DFT results

compound & system & method & remark & activation energy for molecular desorption from the Arrhenius equation at 250 °C [eV] & common logarithm of k_des in s⁻¹ for the molecularly adsorbed species leaving intact at 150 °C & common logarithm of k_des in s⁻¹ for the molecularly adsorbed species leaving intact at 250 °C & common logarithm of k_des in s⁻¹ for the molecularly adsorbed species leaving intact at 350 °C & common logarithm of k_des in s⁻¹ for the molecularly adsorbed species leaving intact at 450 °C \\
\hline
amorphous SiO₂ with 4.1 OH/nm² & trimethylaluminium adsorbed, 1.45 nm² cell & transition-state theory on optB88-vdW//r²SCAN+rVV10 & not checked against measurements; one patch of a glass that a learned potential made; the slab has a lower form & 0.99 & 6.4 & 8.7 & 10.2 & 11.3 \\